Simulation summary

Cd2AsI (#156)
functional: PET-OMat-S (machine-learned potential)
V/N: 30 Å³/atom

Al8CuCo6Pt (#47)
functional: LDA
V/N: 12 Å³/atom